At the r2SCAN molecular dynamics level, one impact of a neutral 50 eV Ar atom on α-quartz SiO2(0001) (9.7 geminal silanols per nm²) with 9.7 OH per nm² replaced by F (incident along the normal, on a line that passes 1.19 Å from F 1.3 Å above the top and 1.39 Å from Si at the top, slab at 0 K, depths below the host's highest atom, negative above it) (remark: one trajectory, not a mean) shows a nearest-neighbor distance of the projectile at t = 28.3 fs of 1.96 Å, a nearest-neighbor distance of the projectile at t = 34.3 fs of 1.68 Å, a nearest-neighbor distance of the projectile at t = 39 fs of 1.60 Å, a nearest-neighbor distance of the projectile at t = 81.8 fs of 2.26 Å, a nearest-neighbor distance of the projectile at t = 204.6 fs of 2.51 Å and a nearest-neighbor distance of the projectile at t = 322.2 fs of 2.31 Å.

According to a collision-limit estimate on ωB97M-V//PBE0-D3(BJ), the gas-phase reaction AlMe2(GeH3) → AlMe2 + GeH3 (remark: not checked against measurements) has a log10 of the upper-bound first-order rate constant (s⁻¹) in the high-pressure limit at 200 °C of -14.9, a log10 of the upper-bound first-order rate constant (s⁻¹) in the high-pressure limit at 300 °C of -9.3 and a log10 of the upper-bound first-order rate constant (s⁻¹) in the high-pressure limit at 400 °C of -5.4.

According to r²SCAN, a Zn atom (bonded to 3 O; to 4 O without the defect; 3.75 Å from the defect) at interstitial H (charge -1; as H on metal; nearest metals In at 1.8 Å, In at 2.2 Å, Zn at 2.4 Å, Ga at 3.1 Å and Ga at 3.3 Å) in amorphous InGaZnO4 (remark: not checked against measurements; a learned potential made the glass; usually not the lowest form at this charge; includes a lasting rearrangement of the glass; without the cell's charged background, about 0.2 eV higher per unit of positive charge; with the core hole its sign may differ) has an initial-state chemical shift of the Zn 1s binding energy from its mean in the defect-free film of 0.56 eV and an initial-state chemical shift of the Zn 1s XPS binding energy from the same atom's defect-free value of 0.47 eV.

According to r²SCAN, Hf on La's site next to interstitial H in hexagonal La2O3 in P-3m1 (charge 0, on the O site with 4 La at 2.37 to 2.45 Å) (remark: such values missed their lab check, which had only other elements) has an initial-state La 3d core-level binding energy shift relative to the pristine crystal for an atom 1.9 Å from the defect center of 0.01 eV, an initial-state La 3d BE shift vs. the perfect crystal (avg. of 2 atoms, 3.3 Å from defect center) of 0.01 eV, an initial-state La 3d BE shift vs. the perfect crystal (avg. of 2 atoms, 3.4 Å from defect center) of 0.21 eV, an initial-state La 3d BE shift vs. the perfect crystal (avg. of 2 atoms, 4.3 Å from defect center) of 0.23 eV and an initial-state La 3d BE shift vs. the perfect crystal (avg. of 2 atoms, 4.4 Å from defect center) of -0.22 eV.

According to PBEsol on HSE06 geometries, a C dangling bond (backed by three Si) with added NH2 (charge +1; spin moment 1 μB; 0.6 Å into the amorphous SiO2 from the interface at the C face (000-1) of 4H-SiC; nearest its centre are N at 0.1 Å, H at 1.0 Å and H at 1.1 Å) in a stack of 4H-SiC slab with SiO2-covered polar surfaces (remark: atoms' shifts narrowly missed their lab check; one small model of the interface) has an initial-state O 1s XPS shift produced by the defect at a single atomic site 3.3 Å from its center of 0.64 eV, an initial-state Si 2p XPS shift produced by the defect at a single atomic site 3.3 Å from its center of 0.61 eV, an initial-state O 1s XPS shift produced by the defect at a single atomic site 3.4 Å from its center of 0.49 eV, an initial-state Si 2p XPS shift produced by the defect at a single atomic site 3.4 Å from its center of 0.61 eV, an initial-state Si 2p XPS shift produced by the defect at a single atomic site 3.5 Å from its center of 0.53 eV and an initial-state C 1s XPS shift produced by the defect at a single atomic site 3.6 Å from its center of 0.58 eV.

According to GGA-PBEsol, diffusion of the pair of substitutional P and a vacancy on Si sites along the (112)[1-10] symmetric tilt grain boundary in C11b WSi2 (remark: not checked against measurements) has an energy change on moving the defect from bulk WSi2 to the boundary (negative if energetically favourable) of -2.04 eV.

At the r2SCAN+rVV10 level, NH2/Ru(10-10), clean surface (coverage 1.09 per nm², intact) shows a shortest N_ads–Ru_surf bond distance of 2.09 Å and a largest-magnitude change in N-H bond length on adsorption (signed) of -0.012 Å.

At the HSE06-D3(BJ) on r2SCAN+rVV10 geometries level, a parallel bilayer of CdI2-type ZnCl2 midway between AbC AbC and AbC BcA stacking (sites lettered from the bottom, anions in capitals) (remark: not checked against measurements; sensitive to the layer spacing, which this method didn't relax) shows a total energy referenced to the AbC AbC stacking order of 10.62 meV per unit cell.

At the HSE06 level, a C dangling bond (backed by three C) with added H near the interface of SiO2 on diamond(111) (0.9 Å into the diamond from interface 1) (remark: one site in one model; a lower structure may be missing; not checked against measurements) shows a binding energy (positive if bound) relative to interstitial H 3.0 Å into the diamond (Fermi level at the VBM of diamond) of 5.70 eV, a binding energy (positive if bound) relative to interstitial H 3.0 Å into the diamond (Fermi level at mid-gap of diamond) of 7.19 eV and a binding energy (positive if bound) relative to interstitial H 3.0 Å into the diamond (Fermi level at the CBM of diamond) of 3.71 eV.

At the r²SCAN level, an O atom (bonded to 2 In and 1 Zn; 3.02 Å from the defect) at interstitial H (charge +1; as a hydroxyl; nearest metals Zn at 2.5 Å, In at 2.6 Å, In at 2.7 Å, In at 3.1 Å and Zn at 3.1 Å) in amorphous In-Zn-O with In:Zn = 2:1 (remark: not checked against measurements; a learned potential made the glass; includes a lasting rearrangement of the glass; without the cell's charged background, about 0.2 eV higher per unit of positive charge; with the core hole its sign may differ) shows an initial-state chemical shift of the O 1s binding energy from its mean in the defect-free film of -0.17 eV and an initial-state chemical shift of the O 1s XPS binding energy from the same atom's defect-free value of 0.01 eV.

At the r2SCAN on r2SCAN+rVV10 geometries level, a surface O atom (bonded to H and 2 Al, and to Al of the adsorbate; donating 2 H bonds to O; 0.1 Å above the adsorbate-free surface's top heavy atom) beside the adsorbed product of the step O-AlMe(OiPr)* + H2O2 → O-Al(OMe)(OiPr)* + H2O (earlier: AlMe2(OiPr) monomer binds at O-H and loses Me as CH4) on hydroxyl-terminated α-Al2O3(0001) at a bridging OH coverage of 15.3 nm⁻² (coverage 0.73 per nm²) (remark: the product may have lower forms) shows an atoms-in-molecules (AIM) charge on O in the ground state of -1.56 e and a Q_Bader of O (final state, incl. core-hole charge) of -0.95 e.

According to LAK on r2SCAN geometries, BAs (F-43m) with Sn on 3.12% of the B sites (1.1×10²¹ cm⁻³) (periodic array of neutral dopants, at the undoped r2SCAN lattice, no spin-orbit coupling) (remark: the same calculation in HSE06 missed its lab check) has a calculated Δ(E_C − E_V) on doping for the host-like band edges of -0.128 eV.